First-principles data

Q: What does r²SCAN give for tetragonal Sr₄SbTe₂Cl in I4/mmm?
A: The calculated minimum direct band gap is 1.450 eV.